First-principles data

According to r²SCAN+D4, LaLuCu2O2Se2 (P4mm) ((100) plane strained biaxially by +2%, remaining dimensions unchanged) has a min. optical phonon freq. at Γ (imag. as negative) of 37.81 cm⁻¹, an average electronic part of the relative permittivity of 7.293 and a static refractive index n(0) averaged over directions of 2.700. According to LDA, Ni4Zn3Al (I4/mmm) has an enthalpy of formation of -0.40 eV atom⁻¹. At the PET-OMat-S (machine-learned potential) level, BeCdZn2Te4 (Cm) shows an enthalpy of formation of -0.42 eV atom⁻¹. According to PBEsol, Mg2GeSiN4 (I-4) has a CBM effective mass of 0.35 m_0. At the MS2 level, GeSi5C5Sn (P3m1) (at 10 GPa) shows a near-Fermi-level density of states (DOS, window half-width ≈ 0.4 eV) of 0.105 states/eV per atom. According to HISS+SOC, CsSiSe3 (P-1) has a calculated min. direct gap of 2.981 eV. At the r²SCAN level, YPd2Al3 (P6/mmm) (at the lattice parameters of YCu2Al3) shows a near-Fermi-level density of states (DOS, window half-width ≈ 0.2 eV) of 0.381 states/eV per atom, an orientationally averaged unscreened plasma frequency of 5.687 eV, an unscreened plasma energy in the basal plane of 5.593 eV, a Drude plasma energy ħω_p along the c axis of 5.869 eV, a direction-averaged resistivity scaling figure of merit (ρ0λ) of 11.74 10⁻¹⁶ Ω m² and a basal-plane ρλ of 11.67 10⁻¹⁶ Ω m². At the N12 level, arsenopyrite-type FeAsTe (ε_[010] = -2%, uniaxial) shows a calculated band gap of 0.68 eV.